{"compound": "CsCl-type LaHg", "space_group": "Pm-3m", "experimental value": "a = 3.84 Å (A2, possibly ordered as B2)", "method": "PBE", "cell parameter a [Å]": 3.918, "calculated density [g/cm^3]": 9.370, "average nearest-neighbour interatomic distance [Å]": 3.393}